nickel monosilicide (Pnma), Si-rich by 0.2 at.% | r2SCAN + dilute-defect thermodynamics (remark: this method missed its lab check on diffusion in compounds) | effective activation energy of Si vacancy diffusion along the c axis at 300 °C (formation + migration) 4.13 eV | c-axis effective activation energy for diffusion mediated by Ni interstitials at 300 °C, E_f + Em 4.60 eV | c-axis effective activation energy for diffusion mediated by Si interstitials at 300 °C, E_f + Em 2.83 eV
dinickel silicide (Pnma), Ni-rich by 0.2 at.% | PBEsol + dilute-defect thermodynamics (remark: the same calculation in r2SCAN missed its lab check on diffusion in compounds; a lower path may exist) | total effective barrier to diffusion via V_Si in the a direction at 300 °C, formation and migration included 2.77 eV | Q_eff ∥ a (300 °C, Ni antisite-vacancy pair, formation + migration) 2.78 eV | total effective activation energy along a for diffusion by vacancy pairs (divacancies) at 300 °C, formation plus migration 2.62 eV